Simulation summary

Formula  Space group  Case  Theory  Remark  Result
antiperovskite Sc₃SnC  -  -  HSE  -  calculated band gap 0.00 eV
monoclinic CsKPdI₃Cl  Pm  -  r²SCAN  -  calculated band gap 1.21 eV
MgO (magnesium oxide)  -  +1.5% shear strain between [001] and [110]  r²SCAN  -  energy relative to the unstrained cell 1.022 meV/atom; shear stress 2.350 GPa
rhombohedral CdGa₄Bi₄Te  R3m  -  r²SCAN  -  density 6.884 g/cm³; mean distance to the nearest neighbour 2.747 Å; lattice constant a 4.513 Å; lattice constant c 55.58 Å; mean distance from the Te site to its first shell of neighbours 2.668 Å
tetragonal SrCuAsF  P4/nmm  -  GGA-PBEsol  without LO-TO splitting  top optical phonon 289 cm-1
rhombohedral Cd₂Mg₂SeTe₃  R3m  -  DD-RSH-CAM  -  calculated band gap 2.39 eV
orthorhombic Cs₂Cu₂Cl₂IBr  Amm2  -  r2SCAN+D4  -  static permittivity 6.3
tetragonal AgSbF₄  P4/mmm  -  TPSSh  -  calculated band gap 2.70 eV